First-principles data

| Compound | Space group | System | Functional | Remark | Result | measured |
|---|---|---|---|---|---|---|
| Co2NbIn | Fm-3m | - | r²SCAN | - | modulus of rigidity (G) 92 GPa; elastic modulus (E) 237 GPa | - |
| monoclinic Ga3Ge6N11 | Cm | spin-paired calculation | r²SCAN | - | formation energy from the elements -0.23 eV atom⁻¹ | - |
| monoclinic Bi2AlO5 | P21 | - | r2SCAN+rVV10 | - | volume 13.6 Å³/atom | - |
| Pt2CrTiO6 | P2/m | - | r2SCAN+U | the magnetic order is undecided | net magnetic moment μ 0.00 μB per atom | - |
| MgZnScAlS5 | P3m1 | - | r²SCAN | - | volume 20.4 Å³/atom | - |
| ThTi6N2 | P1 | - | r²SCAN | - | volume 15.5 Å³/atom | - |
| triclinic AgSnF6 | P-1 | - | r²SCAN | - | maximum magnetic moment on an individual atom 0.62 μ_B; saturation magnetic polarisation Js 0.00 T; E(lowest non-FM order) − E(FM) -2 meV per magnetic atom | - |
| monoclinic Ba4SnC3 | C2/m | - | r²SCAN | - | formation energy from the elements -0.36 eV atom⁻¹ | - |
| orthorhombic CrSbO4 | Pna21 | - | r2SCAN+U | - | formation energy from the elements -1.96 eV atom⁻¹ | - |
| monoclinic Ta3WCoNi3B4 | Pm | - | r²SCAN | - | formation energy from the elements -0.60 eV atom⁻¹ | - |
| Mn5Si3-type Cr5Si3 | - | - | r²SCAN | - | maximum magnetic moment on an individual atom 2.80 μ_B; saturation magnetic polarisation Js 0.32 T; abs((N_↑ − N_↓)/(N_↑ + N_↓)) at EF 50 %; E(lowest non-FM order) − E(FM) -138 meV per magnetic atom | - |
| monoclinic CeNb2Sb4 | C2/m | - | r2SCAN+rVV10 | - | volume 24.5 Å³/atom | - |
| W4Sb2Se11 | P1 | - | HSE06 | - | computed band gap 1.56 eV | - |
| monoclinic Ni3Pd11Sb2 | C2/m | (10-2) surface | r²SCAN | - | WF 4.78 eV | - |
| monoclinic BeB2C | C2 | - | a learned potential, on a structure that the potential relaxed and DFT didn't | - | volume after relaxation with a machine-learning interatomic potential instead of DFT 7.67 Å³/atom; E_f (MLIP energy and geometry, not DFT-relaxed) 0.097 eV atom⁻¹; MLIP energy above competing phases (MLIP-relaxed structure, no DFT relaxation) 315 meV atom⁻¹ | - |
| orthorhombic CaLaCo2Ni6B2 | Cmmm | - | r²SCAN | - | formation energy from the elements -0.28 eV atom⁻¹ | - |
| Sr4Ru2MoO12 | R-3 | - | r²SCAN | - | net magnetic moment μ 0.00 μB per atom | - |
| cubic Cs2S | Fm-3m | (111) surface | r²SCAN | - | surface energy σ 0.15 J/m² | - |
| rock-salt ZnS | Fm-3m | spin-paired calculation | r2SCAN+rVV10 | - | formation energy from the elements -0.69 eV atom⁻¹ | ZnS (F-43m): formation enthalpy -1.0674 eV/atom (298 K, more stable of two crystalline forms) |
| monoclinic HoFeC2 | Cc | - | r²SCAN | 4f moments left out | maximum magnetic moment on an individual atom 1.51 μ_B; saturation magnetic polarisation Js 0.00 T; abs((N_↑ − N_↓)/(N_↑ + N_↓)) at EF 0.00 %; E(lowest non-FM order) − E(FM) -84 meV per magnetic atom | - |
| orthorhombic LaYMn2As2Te2 | Pmm2 | - | r2SCAN+rVV10 | - | mass density 5.88 g/cm^3; formation energy ΔEcp relative to the most competing phases 43 meV atom⁻¹; cohesive energy 4.53 eV atom⁻¹ | - |
| trigonal Zn10W3O16 | P3 | spin-paired calculation | r²SCAN | - | volume 12.6 Å³/atom | - |
| cubic ScNb2Pd | F-43m | - | r²SCAN | - | net magnetic moment μ 0.00 μB per atom | - |
| hexagonal ZrMoN2 | P63/mmc | - | r²SCAN | - | compression modulus 289 GPa | - |